DFT results

| compound | case | method | remark | result |
|---|---|---|---|---|
| a-InGaO (In:Ga = 1:1) | In atom (neighbours O at 2.06, 2.11, 2.12, 2.28 and 2.37 Å; nearest metal In at 3.20 Å; 2.33 Å from the defect) at an O vacancy (charge +1; the missing O was bonded to 2 In and 1 Ga; nearest metals In at 2.1 Å, In at 2.3 Å, Ga at 3.3 Å, In at 3.4 Å and In at 3.6 Å) | LAK on r2SCAN geometries | a learned potential made the glass; it may ionize in a larger cell; this form is never the stable one in HSE06 | s-projected atomic spin population (PAW sphere) 0.015 electrons; p spin population ρp inside the atom's PAW sphere 0.004 electrons; spin-up minus spin-down d occupation in the atom's PAW sphere 0.003 electrons |
| unsupported (100) nanosheet of 8 cation layers taken from the Pbcn polymorph of SnO₂ (isostructural with α-PbO₂) | Miller indices referred to a 4.7 × 5.7 × 5.2 Å cell, clean surface | r2SCAN+rVV10 | not checked against measurements | interlayer spacing between cation layers 1 and 2 (numbered from the surface, averaged over both faces) 2.337 angstrom; interlayer spacing between cation layers 2 and 3 (numbered from the surface, averaged over both faces) 2.351 angstrom; interlayer spacing between cation layers 3 and 4 (numbered from the surface, averaged over both faces) 2.357 angstrom; interlayer spacing between cation layers 4 and 5 (numbered from the surface, averaged over both faces) 2.354 angstrom |
| Si(111), with one H on each top Si atom | etch step Cl(g) → Cl (on the site's own Si), with the surface's Si-Si (the named bond) parted (the first reaction of Cl• near the Si-Si back bond of (*Si)2SiCl2; once the site has reacted with 1 HCl), 1.15 nm² cell | r2SCAN+rVV10 | a structure isn't fully relaxed; its electronic state is in doubt; the etchant has already bound at the start; the saddle may be that of another motion | ΔZPE‡ (relative to the start of the reaction path) -0.02 eV |
| Si₃Ge (P-4m2) doped with indium to 3.8×10²⁰ cm⁻³ (1.04% of the silicon sites) | ordered alloy, periodic array of neutral dopants, site beside 2 Si and 2 Ge, at the undoped r2SCAN lattice, site symmetry mm2, no spin-orbit coupling | r2SCAN meta-GGA | not checked against measurements; another form is close in energy, and other methods may prefer it | ΔEV on doping (host-core aligned) 0.125 eV; fraction of spectral weight preserved at the valence band edge 83 %; VBM weight on In 5.8 %; dopant-induced CB edge shift (host-core reference) 0.021 eV; spectral weight retained by the conduction band edge 99 %; percentage contribution of indium to the conduction band minimum (CBM) 0.5 % |
| Se vacancy with added H near the interface of amorphous HfO2 on monolayer WSe2 | 1.6 Å from interface 1 in monolayer WSe₂ | HISS | one site in one model; not checked against measurements | binding energy of H relative to a free H atom (positive if bound), charge state 0 before and after binding 2.68 eV; binding energy of H relative to a free H atom (positive if bound), charge state -1 before and after binding 2.55 eV; binding energy of H relative to a free H atom (positive if bound), charge state -2 before and after binding 2.63 eV; binding energy (positive if bound) relative to a free H atom (Fermi level at mid-gap of monolayer WSe2) 2.68 eV; binding energy (positive if bound) relative to a free H atom (Fermi level at the CBM of monolayer WSe2) 2.63 eV |
| a-InGaO (In:Ga = 1:2) | 14 non-hydroxyl O atoms (those within 4 Å of the defect) at interstitial H (charge +1; as a hydroxyl; nearest metals Ga at 2.5 Å, Ga at 2.6 Å, In at 2.7 Å, Ga at 2.7 Å and In at 2.9 Å) | r2SCAN meta-GGA | not checked against measurements; a learned potential made the glass; includes a lasting rearrangement of the glass; without the cell's charged background, about 0.2 eV higher per unit of positive charge | average defect-induced change in the initial-state O 1s binding energy of the same atoms 0.20 eV |
| atomic Cl adsorbed on α-cristobalite SiO2(101) with 4.9 OCH3 per nm² | coverage 0.61 per nm² | r2SCAN+rVV10 | not checked against measurements; at best metastable, as a reacted form is lower in r2SCAN+rVV10 | electronic adsorption energy ΔE_ads, exothermic negative -0.70 eV; adsorption energy per half Cl₂ molecule consumed, free Cl₂ as reference 0.61 eV |
| the gas-phase dissociation Mn(CO)4 → Mn(CO)3 + CO | - | B2GP-PLYP-D3(BJ)//ωB97X-D3(BJ) | not checked against measurements; a ground state's spin is unsure; spin-contaminated | BDE(0 K) 2.17 eV |
| perovskite-phase CaZrO₃ | (111) epitaxial film at a biaxial misfit strain of +2%, P21/c phase, pseudocubic axes chosen so that a ≤ b ≤ c | DFT-LDA | the same calculation in PBEsol on the r2SCAN+rVV10 structure missed its lab check | electronic contribution to the permittivity along a 4.71; b-axis optical permittivity 4.71; high-frequency dielectric constant along c 4.64 |
| m-HfO₂ (012) twin boundary | - | r2SCAN meta-GGA | not checked against measurements; a lower structure may exist; the cut leaves faces that lie above the crystal's plain ones; may depend on the cell's size; the boundary is a wide layer | ideal work of separation 2.56 J/m^2 |
| gaseous GeH2(OH2) | name: aquadihydridogermanium | PBE0-D3(BJ)//ωB97X-D3(BJ) | not checked against measurements | vertical ionisation energy (VIE) 8.38 eV; ionization energy (adiabatic) 7.65 eV; AEA to a weakly bound anionic complex of fragments 1.09 eV; anion vertical detachment energy (anion consists of loosely bound fragments) 1.59 eV |
| gas-phase reaction HfCpCl3 + cyclo[NHSiH2NHSiH2] → Hf(cyclo[NSiH2NHSiH2])Cl3 + CpH | second reactant: a molecular model of a silazane ring of two Si; surface modeled: silicon nitride | transition-state theory with Eckart tunneling on PW6B95-D3(BJ)//ωB97X-D3(BJ) | not checked against measurements; a structure keeps a stray imaginary mode | common logarithm of the high-pressure limiting rate coefficient in cm³ molecule⁻¹ s⁻¹ at 100 °C -31.4; common logarithm of the high-pressure limiting rate coefficient in cm³ molecule⁻¹ s⁻¹ at 200 °C -28.2; common logarithm of the high-pressure limiting rate coefficient in cm³ molecule⁻¹ s⁻¹ at 300 °C -26.0; common logarithm of the high-pressure limiting rate coefficient in cm³ molecule⁻¹ s⁻¹ at 400 °C -24.5 |